crystal  symmetry  method  result
C4H12AgNS5  Cc  r2SCAN+rVV10  ΔE$_f$ -0.13 eV atom⁻¹
SrCuSb  I4$_1$md, tetragonal  r2SCAN+rVV10  colour parameter L* 73; CIELAB a* 1; b* (CIELAB color) 6; CIELAB chroma 6
TlSrIO$_6$  P$\bar{3}$1c, trigonal  DFT-r2SCAN  m* of holes parallel to the (001) plane 11 m_0; hole effective mass along [001] 11 m_0
Ca2InAl  P4/mmm  DFT-r2SCAN  average net Bader charge per Ca atom 1.29 e; average net Bader charge per In atom -1.33 e; average net Bader charge per Al atom -1.26 e
La$_5$Ga$_4$Al  P4/mmm, tetragonal  DFT-r2SCAN  wavelength of the reflectance dip 620 nm; dip reflectivity R$_{dip}$ 57 %
MgPd$_5$Pt$_6$  Immm, orthorhombic  DFT-r2SCAN  imaginary dielectric function ε$_2$ (interband only) at 3 eV 11; imaginary dielectric function ε$_2$ (interband only) at 5 eV 4.3
Ca3Ni2Ga4  C2/m  DFT-r2SCAN  real permittivity ε′ at 633 nm -5.8; imaginary part of the dielectric constant at a wavelength of 633 nm 14
Mg$_6$NiCrO$_8$  P4/mmm, tetragonal  r2SCAN+U shifted to the HSE06 gap  direct absorption edge (α = 1 μm⁻¹) 2.95 eV; calculated absorption onset energy minus bandgap 0.34 eV; direct absorption edge (α = 10 μm⁻¹) 3.12 eV; linear absorption coefficient (direct transitions, 589 nm) 0.00 per μm; theoretical maximum power conversion efficiency of a 0.5 μm thick solar cell from direct absorption 4.8 %